First-principles data

r²SCAN+SOC gives CuCrZrS4 [Cm] a Cr orbital moment for magnetization along the b axis of -0.017 μB and a m_orb(Cr) for M ∥ [−0.05 0 1] of -0.019 μB.

r²SCAN+rVV10 predicts that C12H11Cl2HgNOS [P-1] has a Vzz(Hg) of -50.8 ×10²¹ V/m² and an electric field gradient asymmetry η at the mercury nucleus of 0.42.

r²SCAN+SOC predicts that VNi2Pd6 [C2/m] has a MCA constant of 0.032 MJ/m³ and a magnetocrystalline energy of 0.0084 meV per magnetic atom.

DFT (r2SCAN) predicts that MgTiNiRh [F-43m] has a shear modulus G of 25.6 GPa, an E-modulus of 72.7 GPa, a Poisson's ratio of 0.42, a Ranganathan–Ostoja-Starzewski anisotropy index of 39 and a B/G ratio of 5.99.

DFT (r2SCAN) gives the 197Au nuclear gamma resonance (NGR) spectrum of Sc6Ir5Au [Cmmm] a Mössbauer quadrupole splitting of gold of -0.16 mm/s.

r²SCAN+SOC predicts that n-type conduction in La3Si3Cl2 [C2/m] (remark: The undoped crystal's own electrons and holes change the coefficient by 10 μV/K or more up to 10²¹ per cm³ at 300 K, up to 10²¹ at 600 K and up to 10²¹ at 900 K, and the second set's often at heavier doping and lower temperature too. Those values hang on the overlap, and on giving electrons and holes the same relaxation time. r2SCAN can close a real gap. HSE06 gives these bands no gap) has a thermoelectric power at 900 K and a carrier density of 1e+18 cm⁻³ of -26 uV/K, a thermoelectric power at 900 K and a carrier density of 1e+19 cm⁻³ of -26 uV/K and a thermoelectric power at 900 K and a carrier density of 1e+20 cm⁻³ of -26 uV/K.

DFT (r2SCAN) gives MnCuAu2 [I4/mmm] a Vzz(Au) of 3.62 ×10²¹ V/m², an electric field gradient asymmetry η at the gold nucleus of 0.06, an unsigned quadrupole coupling constant (QCC) of Au of 47.9 MHz and a position of the highest-frequency peak in the gold NQR spectrum of 24.0 MHz.

hybrid DFT (HSE06) gives Ba6Ge2N [P2_1/c] a calculated minimum direct energy gap of 0.91 eV.

DFT (r2SCAN) gives Rb2ScSi4O10F [I4/m] (at 300 K) a frequency below which phonons contribute 50% of κL of 96 cm-1.

r²SCAN+SOC predicts that n-type conduction in ordered GeTe0.8S0.2 [Imm2] (remark: The undoped crystal's own electrons and holes change the coefficient by 10 μV/K or more up to 10¹⁹ per cm³ at 600 K and up to 10²⁰ at 900 K, and the second set's often at heavier doping and lower temperature too. Those values, of which some even have their sign reversed, hang on the gap, and on giving electrons and holes the same relaxation time. r2SCAN usually makes a gap too narrow) has a thermoelectric power at 900 K and a carrier density of 1e+19 cm⁻³ of -22 uV/K.

DFT (r2SCAN) gives V2H on BAs(001) an interface energy per unit area of 1.00 J/m^2.

DFT (r2SCAN) predicts that the 197Au nuclear gamma resonance (NGR) spectrum of CoAuGe2 [R-3m] has a Mössbauer quadrupole splitting of gold of -2.95 mm/s, a Vzz(Au) of -27.8 ×10²¹ V/m² and an electric field gradient asymmetry η at the gold nucleus of 0.00.

DFT (r2SCAN) gives the 193Ir nuclear gamma resonance (NGR) spectrum of double perovskite Sm2MgIrO6 a Mössbauer quadrupole splitting of iridium of -4.58 mm/s, a Vzz(Ir) of -29.5 ×10²¹ V/m² and an electric field gradient asymmetry η at the iridium nucleus of 0.23.

HSE06+SOC predicts that p-type transport in Rb2PbO3 [Cmc2_1] has a thermoelectric power at 600 K and a carrier density of 1e+18 cm⁻³ of 735 uV/K, a thermoelectric power at 600 K and a carrier density of 1e+19 cm⁻³ of 537 uV/K, a thermoelectric power at 600 K and a carrier density of 1e+20 cm⁻³ of 337 uV/K and a thermoelectric power at 600 K and a carrier density of 1e+21 cm⁻³ of 129 uV/K.

r²SCAN+SOC gives RhPt9Sn2 [P4/mmm] a magnetocrystalline energy of -2.8 meV per magnetic atom.

r²SCAN+U predicts that stibivanite-2M (VSb2O5) has a Neel temperature of 3.0 K.

r²SCAN+SOC gives YHfCo10 [Pmmm] a MCA constant of 2.33 MJ/m³, a magnetocrystalline energy of 0.23 meV per magnetic atom, an anisotropy field of 5.2 T, a hardness parameter κ of 1.53 and a theoretical maximum energy product of 250 kJ/m³.

r²SCAN+rVV10 predicts that Rb2TcS3 [C2/m] has a mean atomic volume of 29.9 A^3/atom.

r²SCAN+U+rVV10 shifted to the HSE06 gap predicts that Rb6Co3Cl14 [P1] has a calculated absorption onset relative to the band gap of 0.43 eV, a direct absorption onset at α = 10 μm⁻¹ of 3.04 eV, a direct absorption coefficient at 589 nm of 2.2 per μm and an ideal solar conversion efficiency of a 0.5 micron thick PV cell without phonon-assisted absorption of 17.1 %.

DFT (r2SCAN) gives the 193Ir nuclear gamma resonance (NGR) spectrum of K2Ir(IO3)6 [R-3] a Mössbauer quadrupole splitting of iridium of 5.40 mm/s, a Vzz(Ir) of 35.0 ×10²¹ V/m² and an electric field gradient asymmetry η at the iridium nucleus of 0.00.

r²SCAN+SOC gives YCr2SiC [Cmcm] a MCA constant of 0.35 MJ/m³ and a magnetocrystalline energy of 0.081 meV per magnetic atom.

DFT (r2SCAN) gives Y6In2Ga [P-62m] a Ranganathan–Ostoja-Starzewski anisotropy index of 0.89.

DFT (r2SCAN) predicts that FeNiIrZn [I-4m2] has a Vzz(Ir) of 7.88 ×10²¹ V/m², an electric field gradient asymmetry η at the iridium nucleus of 0.00, an unsigned quadrupole coupling constant (QCC) of Ir of 156 MHz and a position of the highest-frequency peak in the iridium NQR spectrum of 77.8 MHz.

r²SCAN with HSE06 band edges gives interstitial Ba in BaBi2O6 [P-31m] (in equilibrium with the phases into which the crystal would decompose) (remark: further charges may be stable) a ΔHf (EF = E_VBM + Eg/2) of 0.42 eV.

r²SCAN+rVV10 shifted to the HSE06 gap predicts that CePrH2Cl4 [P-6m2] (remark: 4f levels left out) has a direct absorption onset at α = 10 μm⁻¹ of 7.09 eV.

GW (G0W0 from r²SCAN) gives La2Si3O9 [P63/m] a calculated bandgap of 7.14 eV.

r²SCAN+rVV10 with HSE06 band edges predicts that a Nb-for-Sn substitution (Nb_Sn) in 2H-SnS2 [P-3m1] (remark: further charges may be stable) has an ε(0/1-) − Ev of 1.86 eV and an Ec − ε(0/1-) of 0.46 eV.

DFT (r2SCAN) predicts that K2ZnGe2O6 [C222_1] (remark: signs depend on the cell's orientation) has a d14 (SHG) of -0.05 pm/V.

r²SCAN+SOC predicts that NiCrSe4 [C2/m] has a m_orb(Cr) for M ∥ [302] of -0.010 μB and a Cr orbital moment for magnetization along the b axis of -0.016 μB.

DFT (r2SCAN) gives SrPtZnGa [R3m] a Vzz(Pt) of 26.0 ×10²¹ V/m² and an electric field gradient asymmetry η at the platinum nucleus of 0.00.

DFT (r2SCAN) gives the 197Au nuclear gamma resonance (NGR) spectrum of GdZrAu2Ga2 [P-6m2] a Mössbauer quadrupole splitting of gold of 3.50 mm/s, a Vzz(Au) of 33.0 ×10²¹ V/m² and an electric field gradient asymmetry η at the gold nucleus of 0.00.

DFT (r2SCAN) gives Tm2Co7B3 [P6/mmm] a D(EF) of 0.38 per eV per atom and a band-structure Sommerfeld coefficient γ_band of 10.9 mJ/(mol K²).